isolated Mn adatom on Al(111) under 1.5% biaxial compressive strain by transition-state theory on r²SCAN+rVV10 (remark: not checked against measurements; only a scale, as the barrier is under 3 kT) -> rate per path of hopping in the easiest direction (25 °C) 6.2e+11 s⁻¹, rate per path of hopping in the easiest direction (100 °C) 8.1e+11 s⁻¹, rate per path of hopping in the easiest direction (250 °C) 1.1e+12 s⁻¹, rate per path of hopping in the easiest direction (400 °C) 1.3e+12 s⁻¹
Pb adatom on Cu(100) by transition-state theory on r²SCAN+rVV10 (remark: this method missed its lab check on barriers) -> rate per path of hopping in the easiest direction (25 °C) 890000 s⁻¹, rate per path of hopping in the easiest direction (100 °C) 1.6e+07 s⁻¹, rate per path of hopping in the easiest direction (250 °C) 4.1e+08 s⁻¹, rate per path of hopping in the easiest direction (400 °C) 2.5e+09 s⁻¹
adsorbed Co monomer on a pseudomorphic Rh double layer on Ru(0001) by transition-state theory on RPBE with PBEsol's prefactor (remark: not checked against measurements; the added element's arrangement is assumed) -> rate per path of hopping in the easiest direction (25 °C) 5.8e+08 s⁻¹, rate per path of hopping in the easiest direction (100 °C) 3.3e+09 s⁻¹, rate per path of hopping in the easiest direction (250 °C) 2.5e+10 s⁻¹, rate per path of hopping in the easiest direction (400 °C) 7.4e+10 s⁻¹
single Mn adatom on monolayer h-BN under 1.5% of biaxial tension by transition-state theory on HSE06//r²SCAN+rVV10 (remark: the same calculation in r2SCAN+rVV10 missed its lab check on barriers; a barrier under about 0.01 eV isn't resolved; the prefactor is assumed, and may be tenfold off; only a scale, as the barrier is under 3 kT) -> rate per path of hopping in the easiest direction (25 °C) 5.7e+12 s⁻¹, rate per path of hopping in the easiest direction (100 °C) 7.3e+12 s⁻¹, rate per path of hopping in the easiest direction (250 °C) 1e+13 s⁻¹, rate per path of hopping in the easiest direction (400 °C) 1.4e+13 s⁻¹
a single Mo adatom on Ta(110) under 1.5% of biaxial tension by transition-state theory on PBEsol with r²SCAN+rVV10's prefactor (remark: not checked against measurements) -> rate per path of hopping in the easiest direction (25 °C) 6.0 s⁻¹, rate per path of hopping in the easiest direction (100 °C) 1300 s⁻¹, rate per path of hopping in the easiest direction (250 °C) 640000 s⁻¹, rate per path of hopping in the easiest direction (400 °C) 1.9e+07 s⁻¹